LaScTa2O8 (Cm), -0.75% uniaxial strain along [001]; GGA-PBEsol; lattice constant a: 14.99 Å; lattice constant b: 3.895 Å; lattice constant c: 5.446 Å; density: 7.051 g/cm³; mean distance to the nearest neighbour: 1.980 Å; shortest distance from Ta to its first shell of neighbours: 1.836 Å